compound & space group & system & method & maximum host-atom displacement Δr$_{max}$ [Å] \\
\hline
MgTlO$_6$I & P312, no. 149 & neutral helium interstitial defect, 27-atom cell & r2SCAN & 0.059 \\
K$_2$ScTlBr$_6$ & R3, no. 146 & neutral neon interstitial defect, 30-atom cell & r2SCAN & 1.810 \\
La2PtSi2 & C2/m & neutral H interstitial, 30-atom cell & r2SCAN & 0.156 \\
MgZn$_3$SeTe$_3$ & Pmm2, no. 25 & neutral magnesium self-interstitial, 32-atom cell & HSE06 & 2.659 \\